Calculated properties

gas-phase reaction PMe2(iBu) → PMe2 + iBu; a collision-limit estimate on ωB97M(2)//PBE0-D3(BJ) (remark: not checked against measurements); log10 of an upper bound on the high-pressure rate constant in s⁻¹ at 200 °C: -13.9; log10 of an upper bound on the high-pressure rate constant in s⁻¹ at 300 °C: -7.9; log10 of an upper bound on the high-pressure rate constant in s⁻¹ at 400 °C: -3.8
cluster of 6 Co atoms on the bare MgO(100) surface, lowest in energy among the flat-lying isomers; r2SCAN+rVV10 (remark: the flat form isn't level); smallest Co-Co separation within the cluster: 2.23 angstrom; min. distance to a surface oxygen atom: 1.97 angstrom; Σq_Bader over the cluster atoms: -0.36 e; Hirshfeld-partitioned net spin moment on the supported cluster: 12.2 μB; adhesion energy relative to the free cluster frozen in its supported geometry (positive = bound): 4.43 eV
Cu [Fm-3m], intrinsic stacking fault on (111), under 3% compressive strain along the plane's normal, counting the work against that constant stress; r2SCAN meta-GGA (remark: rough); excess volume per unit fault area, ΔV/A: 0.01 angstrom
HfSi [Pnma]; PBEsol + defect scattering theory (remark: not checked against measurements; this defect holds the excess only below a site fraction of about 1e-12 at 400 °C; only the initial slope, as a whole at.% may add far less; spin-orbit coupling would change it); residual resistivity per at.% excess Si in the dilute limit, with Hf vacancies as the compensating defect: 170 μΩ-cm
reaction Co(iPr-dad)2(g) + 2 SiH3N(CH3)2(g) → CoSi2(s) + 2 HN(CH3)2(g) + 10/3 CH3CCH(g) + 2 CH3CN(g) + C2H4(g) + 19/3 H2(g) + N2(g), iPr-dad: 1,4-diisopropyl-1,4-diazabutadiene; r2SCAN+rVV10//rev-vdW-DF2 (remark: this method missed its lab check, putting depositions too far uphill); ΔE_rxn (electronic): 11.00 eV; Gibbs free energy of reaction at 200 °C and 1 bar partial pressure of each gas: 0.56 eV; Gibbs free energy of reaction at 300 °C and 1 bar partial pressure of each gas: -1.30 eV; Gibbs free energy of reaction at 400 °C and 1 bar partial pressure of each gas: -3.16 eV
gaseous Ta(NtBu)(NEtMe)2, name: (tert-butylimido)bis(ethylmethylamido)tantalum; ωB97M-V//ωB97X-D3(BJ); change in cation energy upon geometry optimization from the neutral structure (cation rearranges): -0.63 eV; change in anion energy upon geometry optimization from the neutral structure: -0.05 eV
clean W(110) surface, tetrakis(dimethylamido)molybdenum adsorbed on a full inhibitor layer of acetylacetone (enol) (bound by Hacac → C5H7O2* + ½ H2; 2.7 per nm²), less one molecule per cell,, 1.48 nm² supercell; transition-state theory on optB88-vdW//r2SCAN+rVV10 (remark: not checked against measurements; it binds more strongly between the inhibitors; its electronic state is in doubt; rates may be too high at low temperature; with estimated vibrations); E_a(molecular desorption, 250 °C) in the Arrhenius rate law: 1.15 eV; log10 k_des (k_des in s⁻¹) for desorption of the intact molecule at 150 °C: 4.9; log10 k_des (k_des in s⁻¹) for desorption of the intact molecule at 250 °C: 7.6; log10 k_des (k_des in s⁻¹) for desorption of the intact molecule at 350 °C: 9.3
hydrogen ingress at the (100) face of palladium, hydrogen coverage 1.6 nm⁻², from the most favorable site on the surface to the most favorable one at most 2.15 Å beneath it; r2SCAN+rVV10 on rescaled rev-vdW-DF2 geometries; ZPE-uncorrected overall barrier: 0.40 eV
reaction Al(Me-amd)Cl2* → Al(Me-amd)Cl* + Cl* on Al-terminated θ-CuAl2(001), Me-amd: N,N'-dimethylacetamidinate; harmonic transition-state theory on optB88-vdW//rev-vdW-DF2 (remark: the same calculation in rev-vdW-DF2 missed its lab check on barriers); log10 of the forward rate constant in s⁻¹ at 200 °C: 8.5; log10 of the forward rate constant in s⁻¹ at 300 °C: 9.3; log10 of the forward rate constant in s⁻¹ at 400 °C: 9.9; log10 of the reverse rate coefficient in s⁻¹ per surface site at 300 °C, for unit coverages of the reacting species: 8.3; log10 γ at 300 °C, γ = reaction probability per gas-surface collision: 0.0
gas-phase reaction In(NMe2)2 → In(NMe2) + NMe2; ωB97M-V//PBE0-D3(BJ) (remark: not checked against measurements); DH_298 (bond dissociation enthalpy): 59.1 kJ/mol; G(products) − G(reactants) at 298 K and 1 bar: 10 kJ/mol; G(products) − G(reactants) at 500 K and 1 bar: -25 kJ/mol; G(products) − G(reactants) at 700 K and 1 bar: -59 kJ/mol
the gas-phase dissociative ionization e⁻ + SnH3(NH2) → SnH2(NH2)⁺ + H + 2 e⁻; CCSD(T)//ωB97X-D3(BJ) (remark: not checked against measurements); 0 K thermochemical limit for the reaction: 10.02 eV
ligand exchange reaction [Pd(NH2OH)(H2O)3]²⁺ + NH2OH → [Pd(NH2OH)2(H2O)2]²⁺ + H2O in water, ligand, in any protonation state: hydroxylamine; LC-ωPBE-D3(BJ)/SMD//B3LYP-D4 with no outer waters (remark: the same calculation in ωB97M-V/SMD missed its lab check; the method's mean absolute error on like measurements is 8.8 log units); log stability constant (log₁₀ K) at 25 °C: 10.2
aqueous equilibrium [Hf(OH)2(H2O)6]²⁺ + Cl⁻ + H⁺ ⇌ [HfCl(OH)(H2O)6]²⁺ + H2O; ωB97M-V/SMD//B3LYP-D4 with no outer waters and a literature proton hydration energy (remark: not checked against measurements, and ωB97M-V/SMD's mean absolute error on binding constants is 8.1 log units); common logarithm of the reaction equilibrium constant at 25 °C: 5.0; standard Gibbs free energy of reaction at 25 °C: -28.5 kJ/mol
Rh(CO)2⁻ formation from gaseous Rh(CO)2(NO) by electron-induced dipolar dissociation with loss of NO⁺; PBE0-D3(BJ)//ωB97X-D3(BJ) (remark: not checked against measurements); 0 K thermochemical limit for the reaction: 9.43 eV
P adatom on Ir(111), P areal density 1.7 nm⁻², minimum-energy site; rev-vdW-DF2 (remark: this method missed its lab check on pure metals); P adsorbate formation energy relative to PH3(g) less 3/2 H2(g) (negative means exothermic): -2.39 eV
substrate-free ZrO2 film 8 cation layers thick, cut parallel to the (110) plane of the monoclinic P21/c crystal, biaxially strained by -3%, no adsorbates; one-shot HSE06 on r2SCAN+rVV10 orbitals and geometries (remark: not checked against measurements); surface formation energy (mean of both faces, relative to the equally strained crystal): 1.51 J/m2; E_rel (ref. bulk m-phase, P21/c, at zero strain): 500.1 meV per cation; E_bulk(parent crystal, same strain) − E_bulk(monoclinic P21/c, unstrained): 71.5 meV per cation
amorphous In-Ga-Zn-O (In:Ga:Zn = 2:3:1), In atom (bonded to 6 O; 2.12 Å from the defect) at an O vacancy (charge +2; the missing O was bonded to 1 In and 2 Ga; nearest metals In at 2.1 Å, Ga at 2.3 Å, Ga at 2.5 Å, Ga at 2.6 Å and Ga at 3.5 Å); r2SCAN meta-GGA (remark: not checked against measurements; a learned potential made the glass; without the cell's charged background, about 0.2 eV higher per unit of positive charge; with the core hole its sign may differ); initial-state In 1s core-level binding energy shift relative to the In average in the defect-free film: 0.35 eV; change in the atom's initial-state In 1s binding energy on introducing the defect: 0.07 eV
gaseous CuCl(CO), name: carbonylchlorocopper; binary-encounter-Bethe (BEB) theory on Hartree-Fock orbitals with an ωB97M-V threshold (remark: not checked against measurements; Hartree-Fock's electronic state may differ from DFT's); total electron ionization cross section at 100 eV: 8.60 Å²; total electron ionization cross section at 200 eV: 7.47 Å²; total electron ionization cross section at 500 eV: 4.88 Å²; total electron ionization cross section at 1000 eV: 3.13 Å²
additional ruthenium atom in the amorphous Ru46W28N26 matrix, largest interstitial voids as initial sites, relaxed, arithmetic mean over sites; PBEsol on r2SCAN geometries (remark: not checked against measurements; a learned potential made the glass; the glass settled further at some sites); insertion energy relative to bulk Ru: 0.67 eV
Ru in place of one Si atom in the top plane of the Si-terminated NbSi2(10-12) surface, Ru relaxes off the site; BEEF-vdW on rescaled rev-vdW-DF2 geometries (remark: the same calculation in rev-vdW-DF2 missed its lab check on pure metals); substitution energy of Ru for Si relative to bulk Ru and bulk Si: 1.69 eV; E_seg (vs. equivalent site 4.1 Å deep, negative when this site is preferred): -0.15 eV
GaP [F-43m], twin lamella three spacings thick on (111), both faces together; PBEsol on r2SCAN geometries; change in electron potential energy across the fault in the direction of the cation face: -0.013 eV
slab of hexagonal wurtzite GaN(0001) in contact on both sides with the (0001) surface of short-circuited ruthenium electrodes, 8 cation planes thick, hcp Ru strained to fit the film, abrupt single-domain model; PBEsol on r2SCAN+rVV10 geometries (remark: the same calculation in HSE06 missed its lab check; in GaN, electron barriers came out too high and hole barriers too low); Φ_n (P pointing away from the interface): 0.72 eV; E_C − E_F at the interface that the polarisation points towards: 1.25 eV; hole barrier Φ_h at the interface with negative bound polarization charge: 1.17 eV; hole injection barrier at the electrode to which the polarization points: 0.64 eV
amorphous Ga2O3, O atom (bonded to 3 Ga; 3.43 Å from the defect) at interstitial H (charge -1; as a hydroxyl; nearest metals Ga at 2.4 Å, Ga at 2.4 Å, Ga at 2.5 Å, Ga at 2.8 Å and Ga at 3.2 Å); r2SCAN meta-GGA (remark: such values missed their lab check; a learned potential made the glass; metals trap two of the electrons, and in HSE06 such forms are almost never as stable as charge +1; includes a lasting rearrangement of the glass); ¹⁷O C_Q: 3.98 MHz; quadrupole asymmetry parameter η: 0.67
β-Si3N4(0001) with 6.0 NH2 and 6.0 NH per nm², band of the C-H stretch of CH3 bonded to N (the lower in wavenumber of 2 such; 2 modes per cell) at the reacting site after the step N-H* + SiMe3(NMe2) → N-SiMe2(NMe2)* + CH4, 1.5 nm² cell; DFT (PBEsol) (remark: such values missed their lab check in r2SCAN+rVV10; the product may have lower forms); intensity-weighted mean harmonic frequency: 2854 cm-1